Calculated properties

BaCu2In [#194]; r2SCAN; volume: 25.2 Å³/atom